Calculated properties

r2SCAN+rVV10 predicts that hexagonal SrNiO3 (P63/mmc) has an orientationally averaged effective hole mass (harmonic average) of 3.579 m_e.

PBEsol gives Al3CoLa3Si2 (#189) a N(E) within ~0.2 eV of EF of 0.452 states/eV per atom, a GH of 50.86 GPa, a modulus of elasticity (Hill average) of 126.7 GPa, a C11 of 123.2 GPa, a C12 of 47.66 GPa and a C13 of 65.00 GPa.

HSE06 predicts that Ni substituting for Pd in LaYPd2 (P4/mmm) (1 in 16) has a N(E) within ~0.4 eV of EF of 0.628 states/eV per atom.

PBEsol predicts that a thin film exposing the (11-20) face of HfN (thickness of about 8 Å, with substitution of the outermost Hf by Zr) has an average nearest-neighbor distance ⟨dNN⟩ of 2.146 Å, a distance between the outermost atomic planes of 6.194 Å and a nearest-neighbour distance from a substitution site to the rest of the slab of 2.086 Å.